amorphous La-Si-Al-O-N (cation ratio La:Si:Al = 53:37:10, N/(N+O) = 0.08) | DFT-HSE06 (remark: a learned potential made the glass) | calculated energy gap including band tails 4.859 eV
amorphous Sn0.38In0.32Si0.3Ox | r²SCAN+rVV10 (remark: a learned potential made the glass) | isochoric specific heat capacity from harmonic phonons at 100 K 0.177 J g⁻¹ K⁻¹ | isochoric specific heat capacity from harmonic phonons at 150 K 0.262 J g⁻¹ K⁻¹ | isochoric specific heat capacity from harmonic phonons at 200 K 0.328 J g⁻¹ K⁻¹ | isochoric specific heat capacity from harmonic phonons at 250 K 0.380 J g⁻¹ K⁻¹ | isochoric specific heat capacity from harmonic phonons at 300 K 0.421 J g⁻¹ K⁻¹ | isochoric specific heat capacity from harmonic phonons at 400 K 0.476 J g⁻¹ K⁻¹
amorphous Si-Ca-O-N (cation ratio Si:Ca = 76:24, N/(N+O) = 0.52) | r²SCAN+rVV10 (remark: a learned potential made the glass) | isochoric specific heat capacity from harmonic phonons at 100 K 0.231 J g⁻¹ K⁻¹ | isochoric specific heat capacity from harmonic phonons at 150 K 0.381 J g⁻¹ K⁻¹ | isochoric specific heat capacity from harmonic phonons at 200 K 0.509 J g⁻¹ K⁻¹ | isochoric specific heat capacity from harmonic phonons at 250 K 0.617 J g⁻¹ K⁻¹ | isochoric specific heat capacity from harmonic phonons at 300 K 0.706 J g⁻¹ K⁻¹ | isochoric specific heat capacity from harmonic phonons at 400 K 0.837 J g⁻¹ K⁻¹
amorphous In56Al24Zn20 oxide | r²SCAN+rVV10 (remark: a learned potential made the glass) | mean Born effective charge of aluminum 2.82 e | mean Born effective charge of indium 3.22 e | mean Born effective charge of oxygen -2.07 e | mean Born effective charge of zinc 2.13 e